Simulation summary

| crystal | symmetry | case | measured | method | result |
|---|---|---|---|---|---|
| Ba3Pd2 | R-3 | - | - | DFT-r2SCAN | density 5.81 g/cm^3; ΔE vs. competing phases 6 meV per atom; cohesive energy 3.36 eV per atom; density of states at the Fermi level 0.58 per eV per atom |
| RbTa$_{8}$C$_{4}$Se$_{8}$ | P$\bar{3}$m1, No. 164 | - | - | DFT-r2SCAN | density 8.13 g/cm^3; ΔE vs. competing phases -12 meV per atom; cohesive energy 6.44 eV per atom; density of states at the Fermi level 0.27 per eV per atom |
| Na$_{2}$W$_{4}$O$_{13}$ | P$\bar{1}$, No. 2 | non-spin-polarized | - | DFT-r2SCAN | density 6.27 g/cm^3; cohesive energy 6.07 eV per atom |
| Gd$_{16}$VSi$_{7}$O$_{40}$ | P1, No. 1 | - | - | DFT-r2SCAN | density 6.76 g/cm^3; ΔE vs. competing phases 9 meV per atom; cohesive energy 6.90 eV per atom |
| CsTi$_{3}$GaBi$_{4}$ | P6/mmm, No. 191 | - | - | r²SCAN+rVV10 | density 7.35 g/cm^3; ΔE vs. competing phases 96 meV per atom; cohesive energy 3.53 eV per atom; density of states at the Fermi level 0.26 per eV per atom |
| YZr$_{8}$N$_{9}$ | I4/mmm, No. 139 | - | - | DFT-r2SCAN | density 7.09 g/cm^3; ΔE vs. competing phases 27 meV per atom; cohesive energy 7.08 eV per atom; density of states at the Fermi level 0.32 per eV per atom |
| Be$_{6}$HgH$_{12}$ | R$\bar{3}$, No. 148 | - | - | r²SCAN+rVV10 | density 2.44 g/cm^3; ΔE vs. competing phases 41 meV per atom; cohesive energy 2.79 eV per atom |
| W$_{2}$GaGeSi$_{2}$ | Aem2, No. 39 | - | - | DFT-r2SCAN | density 10.99 g/cm^3; ΔE vs. competing phases 91 meV per atom; cohesive energy 5.42 eV per atom; density of states at the Fermi level 0.30 per eV per atom |
| ZnScAlO$_{4}$ | R3m, No. 160 | - | - | DFT-r2SCAN | density 4.43 g/cm^3; ΔE vs. competing phases 53 meV per atom; cohesive energy 5.93 eV per atom |
| IrPSe | P213 | - | density = 10.3 g/cm³ (pyrite type, 298 K, ordered, X-ray density) | r²SCAN+rVV10 | density 10.21 g/cm^3; ΔE vs. competing phases 17 meV per atom; cohesive energy 5.36 eV per atom |
| SbO(SO$_{4}$)F | P2$_{1}$/c, No. 14 | - | - | r²SCAN+rVV10 | density 3.97 g/cm^3; ΔE vs. competing phases -44 meV per atom; cohesive energy 4.16 eV per atom |
| KGd(CO$_{3}$)$_{2}$ | Pmc2$_{1}$, No. 26 | - | - | DFT-r2SCAN | density 4.16 g/cm^3; ΔE vs. competing phases 25 meV per atom; cohesive energy 5.98 eV per atom |